[HSE06] Co4Ga3Ge (P4/mmm), (110)-oriented surface, 10.0 Å thick film: calculated band gap = 0.00 eV
[HSE06] Ag9Cu (P4/m), (110)-oriented surface, 4.5 Å thick film: calculated band gap = 0.00 eV